Simulation summary

Zr2HfSr2O8 [C2/m, No. 12]
functional: r²SCAN
formation energy per atom: -3.6 eV per atom

HfSeH2 [R3m, No. 160]
functional: MACE-MPA-0 (machine-learned potential)
formation energy per atom: -0.8 eV per atom

CoAlLi2O4 [P2/m, No. 10]
functional: r²SCAN
formation energy per atom: -2.4 eV per atom

NiCo3Cr [Cm, No. 8]
functional: r²SCAN
remark: doubtful
formation energy per atom: 0.1 eV per atom

Be3HgSe3Te [P3m1, No. 156]
functional: r²SCAN
formation energy per atom: -0.5 eV per atom

Zn2CdBeS4 [Cm, No. 8]
functional: PET-MAD-S 1.6 (machine-learned potential)
formation energy per atom: -1.0 eV per atom

In3AlSe8 [Cm, No. 8]
functional: PET-OMat-S+D3(BJ) (machine-learned potential)
formation energy per atom: -0.4 eV per atom

AgMgTe2 [Amm2, No. 38]
functional: HSE
remark: doubtful: it relaxed to a cell whose proportions differ from the given one's by over 8%
formation energy per atom: -0.5 eV per atom